First-principles data

gold ruthenium selenide (Au$_{2}$RuSe$_{3}$) (Pm) | r2SCAN+rVV10 | net spin moment: 0.00 μ_B/atom
Fe-Pd-Pt compound FePdPt (P3m1) | r2SCAN meta-GGA (remark: the magnetic order is undecided) | net spin moment: 0.00 μ_B/atom
MoP2S2 (P63/mmc) | r2SCAN+rVV10 | net spin moment: 0.00 μ_B/atom
CaMn2GeN4 (I-42m) | r2SCAN meta-GGA (remark: the magnetic order is undecided) | net spin moment: 0.00 μ_B/atom
strontium oxide (Sr$_{4}$O$_{3}$) (P$\bar{3}$m1) | r2SCAN meta-GGA | net spin moment: 0.00 μ_B/atom
CaYMgNbO6 (P21) | r2SCAN meta-GGA | net spin moment: 0.00 μ_B/atom
MnGeO$_{6}$Te (P3) | r2SCAN+U+rVV10 | net spin moment: 0.00 μ_B/atom
Co-Ni-Al compound Co$_{7}$Ni$_{2}$Al (P2/m) | r2SCAN meta-GGA | net spin moment: 1.42 μ_B/atom
terbium magnesium sulfide (Tb$_{2}$MgS$_{4}$) (Fd$\bar{3}$m) | HSEsol (remark: 4f moments left out) | net spin moment: 0.00 μ_B/atom
gold molybdenum telluride (Au$_{4}$MoTe$_{4}$) (P2$_{1}$) | r2SCAN+rVV10 | net spin moment: 0.00 μ_B/atom
LiB$_{2}$O$_{2}$N (I$\bar{4}$m2) | r2SCAN meta-GGA | net spin moment: 0.00 μ_B/atom
V$_{2}$OS$_{3}$ (P$\bar{6}$m2) | r2SCAN+rVV10 (remark: the magnetic order is undecided) | net spin moment: 0.17 μ_B/atom
copper cobalt selenide (CuCo$_{2}$Se$_{3}$) (P2/m) | r2SCAN+rVV10 | net spin moment: 0.00 μ_B/atom
La-Nb-Ni compound La$_{6}$NbNi (Imma) | r2SCAN meta-GGA | net spin moment: 0.04 μ_B/atom
barium cobalt gallium nitride (BaCoGaN$_{2}$) (R$\bar{3}$m) | r2SCAN meta-GGA | net spin moment: 0.16 μ_B/atom
zirconium oxide (ZrO$_{2}$) (C2/m) | r2SCAN meta-GGA | net spin moment: 0.00 μ_B/atom
SnZnCuCrVMg (Cm) | r2SCAN meta-GGA | net spin moment: 0.00 μ_B/atom
SrSb$_{2}$Te$_{4}$ (Pnma) | r2SCAN meta-GGA | net spin moment: 0.00 μ_B/atom
Ti$_{3}$S$_{4}$F (P6$_{3}$/mmc) | r2SCAN+rVV10 (remark: the magnetic order is undecided) | net spin moment: 0.00 μ_B/atom
Hf-Ta-Sn compound HfTa$_{2}$Sn$_{3}$ (F222) | r2SCAN meta-GGA | net spin moment: 0.00 μ_B/atom
HgZnSe2 (Ibam) | r2SCAN meta-GGA | net spin moment: 0.00 μ_B/atom
Ni$_{2}$P$_{2}$O$_{7}$ (P$\bar{3}$1m) | r2SCAN+U | net spin moment: 0.00 μ_B/atom
indium aluminum tin oxide (InAlSnO$_{4}$) (Pnma) | r2SCAN+rVV10 | net spin moment: 0.00 μ_B/atom
Fe-Al compound Fe$_{4}$Al$_{9}$ (I4/mmm) | r2SCAN meta-GGA | net spin moment: 0.00 μ_B/atom
copper gallium silicide (CuGa$_{2}$Si$_{2}$) (P$\bar{3}$m1) | r2SCAN meta-GGA | net spin moment: 0.00 μ_B/atom
LaNbS4 (P-1) | r2SCAN+rVV10 | net spin moment: 0.00 μ_B/atom
RuSr$_{2}$O$_{6}$I (P4/nmm) | r2SCAN meta-GGA (remark: the magnetic order is undecided) | net spin moment: 0.10 μ_B/atom
AlPON2 (C2/c) | r2SCAN meta-GGA | net spin moment: 0.00 μ_B/atom
scandium silicide (ScSi) (P$\bar{6}$2m) | r2SCAN meta-GGA | net spin moment: 0.00 μ_B/atom
sodium gallium chromium oxide (NaGaCr$_{2}$O$_{4}$) (P$\bar{3}$m1) | r2SCAN+U | net spin moment: 0.00 μ_B/atom
tantalum molybdenum carbide (TaMo$_{4}$C) (I4/mmm) | r2SCAN meta-GGA | net spin moment: 0.00 μ_B/atom
indium carbide (In$_{4}$C) (P$\bar{3}$) | r2SCAN meta-GGA | net spin moment: 0.00 μ_B/atom